Cs3K3MnBr8 (#166) by r2SCAN+U+rVV10 shifted to the HSE06 gap → static refractive index n(0) 1.63, high-frequency dielectric constant ε∞ 2.65, index of refraction n for 589 nm light 1.65, double refraction at long wavelengths 0.012, Δn at 589 nm 0.014, constringence 35
HfTi2Ni4As4 (#6) by DFT (r2SCAN) → single-crystal elastic constant C46 0.5 GPa
Ac3Mn2PuN6 (C2/m) by DFT (r2SCAN) → magnetization M 0.00 μB/atom
ordered BeGeAs0.5P1.5 (#5) by DFT (r2SCAN) → electric field gradient (EFG) Vzz at beryllium nuclei 0.088 ×10²¹ V/m², η of the EFG at Be 0.35, size of the Be NMR quadrupolar coupling CQ 0.112 MHz, position of the highest-frequency peak in the beryllium NQR spectrum 0.057 MHz, electric field gradient (EFG) Vzz at germanium nuclei -0.46 ×10²¹ V/m², η of the EFG at Ge 0.75
La4P3 (#220) by r2SCAN+rVV10 → free-carrier plasma energy without interband screening 2.30 eV, energy of the lowest-lying plasmon 14.11 eV, percentage of solar radiation absorbed by an opaque slab 56 %, T_lum (film thickness 10 nm) 52 %, interband ε2 averaged over 800–2500 nm 20
YCu (#221) by DFT (r2SCAN) → avg. Bader vol. (Y) 16.7 Å³, avg. Bader vol. (Cu) 24.8 Å³
K3PuV2O8 (#164) by DFT (r2SCAN) → in-plane (ab) electron effective mass 1.3 m₀, effective mass of electrons along the crystallographic c axis 5.4 m₀
PuHBr2 (#194) by r2SCAN+rVV10 → V/N 23.4 Å^3/atom